First-principles data

Formula & Space group & Case & Theory & Remark & ΔE_f [eV per atom] \\
\hline
indium gallium selenide (InGaSe3) & C2/m, no. 12 & 2D form, 1L nanosheet & r2SCAN+D3(BJ) & - & -0.57 \\
LaNi4In6 & I-42m & - & PET-OMat-S (machine-learned potential) & - & -0.30 \\
tungsten sulfide (WS3) & P6/mmm, no. 191 & - & r²SCAN & - & -0.09 \\
Pb2CdSe2Te & P-3m1, no. 164 & - & MACE-MPA-0 (machine-learned potential) & - & -0.47 \\
intermetallic BaSrLa8Mg2 & I4/mmm, no. 139 & - & SOGGA & doubtful: it includes the strain energy of another functional's geometry & 0.05 \\
Ca3Au6Si2Ge4 & Fmm2 & - & LDA & doubtful: it includes the strain energy of another functional's geometry & -0.52 \\
FrRbCu2Te2 & Cm & - & HSE06 & - & -0.73 \\
copper silver oxide (CuAg3O4) & Fmmm, no. 69 & - & HSE06 & doubtful: it relaxed to a cell whose proportions differ from the given one's by over 8% & -0.05 \\
intermetallic HfPtNiZn & I-4m2, no. 119 & - & mBEEF & doubtful: it includes the strain energy of another functional's geometry & -0.73 \\
gallium aluminum arsenide (Ga2AlAs3) & F222, no. 22 & - & HSE06 & doubtful: it includes the strain energy of another functional's geometry & -0.04 \\
intermetallic Y4AuAl3 & P4/mmm, no. 123 & - & r²SCAN & - & -0.57 \\
Sc3Ti3FeBiSb & P-6, no. 174 & - & PET-OMat-S (machine-learned potential) & - & -0.45 \\
Sc3Co2Si4 & C2/m & - & HSE06 & doubtful: it includes the strain energy of another functional's geometry & -0.72 \\
hafnium titanium nitride (HfTiN) & C2/m, no. 12 & - & PBEsol & - & -1.36 \\
intermetallic TiCoNiZn & I-4m2, no. 119 & - & HSE06 & doubtful: it includes the strain energy of another functional's geometry & -0.23 \\
MgYPd5AsP & P4mm & - & HSE06 & doubtful: it includes the strain energy of another functional's geometry & -0.99 \\